crystal & symmetry & system & method & remark & result \\
\hline
Ba2TeSe & P4/mmm & - & HSE06 & - & theoretical band gap 1.65 eV \\
orthorhombic HfCrP & Pnma & - & r²SCAN & - & DOS near EF (about ±0.4 eV) 0.673 states/eV per atom; spin polarization around the Fermi energy 35.37 %; highest spin magnetic moment among all atomic sites 1.528 μ_B \\
La6YSe8 & I4/mmm & neutral La vacancy, 30-atom cell & r²SCAN & - & DOS near EF (about ±0.4 eV) 0.427 states/eV per atom \\
cubic Rh₃Ni & Pm3̄m & Pt_{Ni} center, 1 in 8 & HSE12s & doubtful & cell spin magnetic moment 40.94 μ_B \\
rutile CrO₂(100) surface & - & 8.8 Å film & vdW-DF-cx & - & specific surface energy 1.44 J m-2 \\
orthorhombic CaY₂Se₄(110) surface & Imma & 8.7 Å film & HSEsol+SOC & - & IP 5.67 eV \\
monoclinic NaAg₂Bi₃ZrS₈ & C2/m & - & r2SCAN+rVV10 & - & hole conductivity effective mass (directional harmonic mean) 0.256 mₑ \\
rhombohedral ScCl & R3̄m & - & rVV10 & - & DOS near EF (about ±0.2 eV) 1.833 states/eV per atom; avg. Fermi velocity vF 0.905 10⁵ m/s \\